Simulation summary

With LDA, we obtain for neutral antisite In on the Sn sublattice in Cu4In3Sn in Pmm2 (32-atom supercell, referenced to the pure elements) (remark: doubtful: it includes the strain energy of another functional's geometry) an energy of formation of -0.07 eV.
With HSE06+D3(BJ), we obtain for a neutral native Se interstitial in Ta3MoS6Se2 in Imm2 (24-atom supercell, referenced to the pure elements) (remark: doubtful: it includes the strain energy of another functional's geometry) an energy of formation of 1.32 eV.